compound & space group & method & result \\
\hline
YPS & Pnma & r²SCAN & D_calc 4.20 g/cm3; E_hull (compound itself excluded from the hull) -41 meV atom⁻¹; cohesive energy of the solid 5.29 eV atom⁻¹ \\
Bi3Te2Se2 & C2/m & r2SCAN+rVV10 & D_calc 7.50 g/cm3; E_hull (compound itself excluded from the hull) 75 meV atom⁻¹; cohesive energy of the solid 2.83 eV atom⁻¹; DOS(EF) 0.41 per eV per atom \\
thulium copper oxide (TmCuO2) & R-3m & r²SCAN & D_calc 7.55 g/cm3; E_hull (compound itself excluded from the hull) 26 meV atom⁻¹ \\
CeCo9Ge4 & I4/mcm & r²SCAN & D_calc 8.63 g/cm3; E_hull (compound itself excluded from the hull) 31 meV atom⁻¹; cohesive energy of the solid 4.62 eV atom⁻¹; DOS(EF) 0.68 per eV per atom \\